r2SCAN+U predicts that the magnesium nickel fluoride MgNiF4 in I41md, #109 has an average nickel spin moment with its induced spin polarisation included of 2 Bohr magnetons. r2SCAN+U gives FrMgVF6 in Imma an average vanadium spin moment with its induced spin polarisation included of 2 Bohr magnetons. r2SCAN+rVV10 gives the manganese aluminum telluride MnAl2Te4 in I-42m, #121 an average manganese spin moment with its induced spin polarisation included of 5 Bohr magnetons. r2SCAN+U predicts that buetschliite-type K2Mn(SeO3)2 has an average manganese spin moment with its induced spin polarisation included of 5 Bohr magnetons. r2SCAN meta-GGA gives the calcium palladium niobium oxide Ca2PdNbO6 in P21/m, #11 an average palladium spin moment with its induced spin polarisation included of 0.86 Bohr magnetons. r2SCAN meta-GGA predicts that intermetallic La4CoPd in C2/c, #15 has an average cobalt spin moment with its induced spin polarisation included of 0.58 Bohr magnetons. r2SCAN meta-GGA gives the sodium nickel technetium oxide NaNiTc2O8 in C2/m, #12 an average nickel spin moment with its induced spin polarisation included of 1 Bohr magnetons. r2SCAN+U predicts that olivine lithium cobalt arsenate has an average cobalt spin moment with its induced spin polarisation included of 3 Bohr magnetons.